Calculated properties

## Ca$_{2}$Au$_{7}$Ge$_{2}$ in C2/m, No. 12
r²SCAN results
mean Bader atomic volume of calcium: 13.7 Å3
mean Bader atomic volume of gold: 23.4 Å3
mean Bader atomic volume of germanium: 18.3 Å3

## CuNiS2 in Cmc21
r²SCAN results
bulk resistivity times mean free path along the axis where the product is largest: 752 ×10⁻¹⁶ Ω m²

## Co$_{2}$PdSe$_{4}$ in Fd$\bar{3}$m, No. 227
r²SCAN results
DOS at the Fermi level: 0.45 per eV per atom

## CaAu$_{6}$Al in P4/mmm, No. 123
r²SCAN results
N_3d(E$_{F}$) of Ca in states/(eV·Ca atom): 0.35
N_5d(E$_{F}$) of Au in states/(eV·Au atom): 0.10
N_3p(E$_{F}$) of Al in states/(eV·Al atom): 0.56

## In$_{2}$Hf$_{3}$Se$_{6}$ in C2/m, No. 12
r2SCAN+rVV10 results
width of the hyperbolic frequency range: 0.45 eV
average interband ε₂ between 800 and 2500 nm: 3.4

## Ca$_{2}$PbCdCl$_{8}$ in P2/m, No. 10
r2SCAN+rVV10 results
effective mass of holes at an angle of 6° to [10$\bar{1}$]: 0.74 m0
hole effective mass along the b axis: 1.4 m0
effective mass of holes at an angle of 9° to [101]: 5.7 m0

## HgCdTeS in R3m, No. 160
r2SCAN+rVV10 results
absolute value of eQV_zz/h at the sulfur nucleus: 0.599 MHz
highest S NQR frequency: 0.299 MHz

## NiBiAs in Pmn2$_{1}$, No. 31
r²SCAN results
interband part of Im ε(ω) at a photon energy of 0.5 eV: 52
interband part of Im ε(ω) at a photon energy of 0.75 eV: 46
interband part of Im ε(ω) at a photon energy of 1 eV: 35
interband part of Im ε(ω) at a photon energy of 1.25 eV: 36
interband part of Im ε(ω) at a photon energy of 1.5 eV: 40
interband part of Im ε(ω) at a photon energy of 2 eV: 29

## IBrCl in P1
r2SCAN+rVV10 results
d$_{NN}$(I–Cl): 2.41 Å
d$_{NN}$(I–Br): 2.60 Å

## SrAg$_{3}$In$_{9}$ in C2/m, No. 12
r²SCAN results
mean Bader atomic volume of strontium: 21.6 Å3
mean Bader atomic volume of silver: 21.6 Å3
mean Bader atomic volume of indium: 25.5 Å3

## CaAgO2 in C2/m
r²SCAN results
mean Bader atomic volume of silver: 15.9 Å3
mean Bader atomic volume of calcium: 11.5 Å3
mean Bader atomic volume of oxygen: 13.0 Å3

## Pt$_{3}$CrTe$_{8}$ in C2/m, No. 12
HSE06 results
calculated band gap: 0.0 eV

## C$_{40}$H$_{32}$N$_{2}$O$_{4}$ in P$\bar{1}$, No. 2
r2SCAN+rVV10 results
main component V$_{zz}$ of the EFG tensor at N: -8.18 ×10²¹ V/m²
η of the EFG at N: 0.21
absolute value of eQV_zz/h at the nitrogen nucleus: 4.04 MHz
highest N NQR frequency: 3.24 MHz

## W$_{6}$MoCr in Cmmm, No. 65
r²SCAN results
mean atomic volume: 15 A^3/atom

## ordered K$_{0.5}$Li$_{0.5}$Se in I$\bar{4}$2d, No. 122
HSE06 results
calculated band gap: 0.0 eV

## Nd$_{3}$Co$_{13}$B$_{2}$ in P6/mmm, No. 191
r²SCAN results
d$_{NN}$(Co–B): 2.06 Å
shortest Co–Co bond length: 2.39 Å
d$_{NN}$(Nd–Co): 2.93 Å

## Pm$_{2}$GaSbO$_{7}$ in Imma, No. 74
r²SCAN results
hole effective mass along a: 2.1 m0
hole effective mass along the b axis: 3.2 m0
c-axis hole effective mass: 6.6 m0

## SrAuAl6 in P4/mmm
r²SCAN results
abs. cross section per particle volume (small sphere in water, 400–700 nm): 9.8 μm²/μm³
abs. cross section per particle volume (small sphere in water, 700–1350 nm): 5.4 μm²/μm³

## Ag$_{7}$Au$_{4}$Sb in C2/m, No. 12, recoil-free γ-ray resonance absorption by antimony-121
r²SCAN results
Sb Mössbauer isomer shift with respect to InSb: -2.14 mm/s
Sb quadrupole interaction eQV_zz: 3.28 mm/s
main component V$_{zz}$ of the EFG tensor at Sb: -7.47 ×10²¹ V/m²
η of the EFG at Sb: 0.69

## C$_{6}$H$_{16}$F$_{2}$N$_{4}$O$_{2}$ in P1, No. 1
HSE06 results
calculated minimum direct band gap: 6.77 eV
calculated band gap including spin-orbit coupling: 6.77 eV

## C$_{14}$H$_{14}$Cl$_{2}$CuN$_{2}$ in P$\bar{1}$, No. 2
r2SCAN+rVV10 results
VB1–VB2 splitting in the spin channel of the VBM: 0.00 eV

## Tl$_{2}$MgO$_{4}$ in Imma, No. 74
r²SCAN results
electron DOS mass m$_{de}$: 0.17 m0
electron effective density of states (Nc) at 300 K: 1.7e+18 cm⁻³
energy separation to the next conduction band: 2.14 eV
effective hole mass: 1.9 m0
valence band DOS mass: 3.5 m0
effective density of states in the valence band at 300 K: 1.6e+20 cm⁻³

## PaUO$_{5}$ in C2/c, No. 15
r²SCAN results
energy above the convex hull: 11 meV per atom
energy of cohesion: 7.40 eV per atom
mass per unit volume: 8.05 g/cm³
SOC-corrected formation energy: -3.708 eV per atom

## TmAgTe2 in P-3m1
r2SCAN+rVV10 results
hole effective mass in the ab plane: 0.23 m0
c-axis hole effective mass: 0.63 m0

## Ag$_{2}$PTeSe$_{4}$ in P1, No. 1
r2SCAN+rVV10 results
C45: -3.4 GPa
C46: 0.2 GPa
C56: -1.4 GPa

## InTeF in P2$_{1}$/m, No. 11
r2SCAN+rVV10 results
slope of E$_{g}$ versus pressure: -127 meV/GPa
calculated derivative of the band gap with respect to ln V: 2.69 eV
calculated derivative of the smallest direct gap with respect to ln V: 1.48 eV
bulk modulus −V(∂P/∂V): 21.1 GPa

## La(BH$_{4}$)$_{3}$ in Fm$\bar{3}$c, No. 226
r²SCAN results
main component V$_{zz}$ of the EFG tensor at La: 0.00 ×10²¹ V/m²
main component V$_{zz}$ of the EFG tensor at B: -0.152 ×10²¹ V/m²
η of the EFG at B: 0.00
absolute value of eQV_zz/h at the boron nucleus: 0.149 MHz
highest B NQR frequency: 0.075 MHz
main component V$_{zz}$ of the EFG tensor at H: 1.74 ×10²¹ V/m²

## K$_{9}$O$_{2}$Br$_{3}$F in P$\bar{3}$m1, No. 164
r2SCAN+rVV10 results
mean atomic volume: 29 A^3/atom

## RuO$_{2}$ in P4$_{2}$/mnm, No. 136
r²SCAN results
wavelength of the reflectance dip: 490 nm
minimum reflectance of the dip: 20 %

## RhIrZnSn in F$\bar{4}$3m, No. 216
r²SCAN results
Re(ε) at 633 nm: 4.7
imaginary part of the dielectric constant at a wavelength of 633 nm: 16

## Ti$_{6}$TaCo$_{5}$ in Immm, No. 71
r²SCAN results
magnetisation μ$_{0M}$: 0.19 T
spin polarization at E$_{F}$: 29 %

## RbGeH$_{2}$ in C2, No. 5
r2SCAN+rVV10 results
average Bader charge of Rb: 0.81 e
average Bader charge of Ge: 0.10 e
average Bader charge of H: -0.45 e